gaseous H2O2, name: hydrogen peroxide by B2GP-PLYP-D3(BJ)//ωB97X-D3(BJ) (remark: not checked against measurements; an electronic state is unsure) -> anion vertical detachment energy (the anion is rearranged) 3.05 eV
gaseous Ru(OH), name: hydroxoruthenium by ωB97M-V//ωB97X-D3(BJ) (remark: not checked against measurements; unsure, as CCSD(T) disagrees; a ground state's spin is unsure; not a one-electron transition, so may not be a spectrum's first strong band) -> anion vertical detachment energy 0.89 eV
gaseous Rh(NH2), name: amidorhodium by B2GP-PLYP-D3(BJ)//ωB97X-D3(BJ) (remark: not checked against measurements; an electronic state is unsure; not a one-electron transition, so may not be a spectrum's first strong band) -> anion vertical detachment energy 0.81 eV
gaseous 4-NCC6H4NH2, name: 4-aminobenzonitrile by PBE0-D3(BJ)//ωB97X-D3(BJ) (remark: not checked against measurements; more diffuse functions might bind the anion more; the ion is at best metastable) -> anion vertical detachment energy 0.30 eV